Calculated properties

formula; symmetry; theory; E_form [eV atom⁻¹]
AgAlS2; R3m; LAK; -0.86